DFT results

With TASK, we obtain for the Ti_Si defect near the polar-face SiO₂/4H-SiC interface (1.3 Å deep in 4H-SiC from interface 2, SiO₂ on the (0001̄) C face, 4-fold C-coordinated site) (remark: one site in one model; includes a wider rearrangement of the stack; not converged with the cell's size; its depth differs with its charge) an effective electron correlation energy, U_eff, of the defect in charge state -2 of 2.30 eV.